First-principles data

KLi₂Ag₂NBr₂ (No. 166) was studied in DFT-HSE06, where its electron effective mass equals 0.31 m_e.
Within DFT-HSE06, In₂SnTeO₈ (No. 65) (under 4 GPa) is found to have a lowest optical phonon at the zone centre (negative if imaginary) of 92.08 cm⁻¹.
Within DFT-PBEsol, Zr4InC2S (P-6m2) (remark: without LO-TO splitting) is found to have a highest zone-center phonon of 582 cm-1.
B₃GaP₄ (No. 156) was studied in r2SCAN+D4 (remark: doubtful: it includes the strain energy of another functional's geometry), where its formation energy equals -0.3 eV/atom.